HSE03 gives a neutral As-on-P antisite (As_P) (site 1 of 3) in a sheet of ordered SiAs₀.₅P₀.₅ (calculated in a cell of 36 atoms) (remark: doubtful) an ionization energy of 5.95 eV.
revPBE predicts that the (11-20) surface of wurtzite AlN (4.7 Å slab) has an ionization energy of 5.25 eV. In the lab, AlN (P63mc) shows an ionisation energy of 9.5 eV (air-exposed epitaxial film, unchanged after sputter and anneal, synchrotron ARUPS).
PET-OMat-S (machine-learned potential) predicts that AlMo₂WN₄ (space group #8) has an energy of formation of -0.44 eV/atom.
GGA-PBEsol gives the (11-20) surface of NiAs-type BiPt (4.4 Å slab) a surface energy of 0.54 J/m2.